Computed values

DFT-r2SCAN run on AgF4Y (P4/mmm) finished: distance to the next valence band = 0.00 eV